| Formula | Symmetry | Case | Functional | Remark | Result |
|---|---|---|---|---|---|
| Au₅Ba₂Ge₃ | No. 115 | neutral vacancy on the Au sublattice (VAu) (site 3 of 4), 30-atom host supercell | r2SCAN | - | mean outward shift of the defect site's first shell of neighbours 0.138 Å; largest shift of a host atom 0.190 Å |
| Sc3As2Se | Immm | (100) surface, 7.6 Å film | HSE06 | - | density of states within about 0.2 eV of the Fermi level 0.378 states/eV per atom |
| 4Hb-TaSe2 | P63/mmc | Te substituting for Se (site 1 of 2), 1 in 24 | BEEF-vdW | - | density of states within about 0.4 eV of the Fermi level 0.556 states/eV per atom |
| CsCl-type AuSc(110) | - | 19.0 Å thick | HSEsol | doubtful: it includes the strain energy of another functional's geometry | surface energy 1.3 J/m² |
| RhTeS₂(11-20) | No. 166 | 7.1 Å thick | GAM | doubtful: it includes the strain energy of another functional's geometry | surface energy 0.4 J/m² |
| Zr2Rh2Ag | P4/mbm | (100) surface, 11.2 Å film | PBEsol | - | work function 3.8 eV |
| Al₃ZnMg₃ | No. 176 | Hg substituting for Al (HgAl), sublattice concentration 1/12 | PBEsol | - | substitution energy -0.3 eV |
| CoFe₃ | No. 139 | neutral Co on the Fe site (CoFe) (site 3 of 3), 32-atom host supercell | HSE06 | - | net spin moment of the cell 82.48 μB; largest spin moment on one atom 3.138 μB |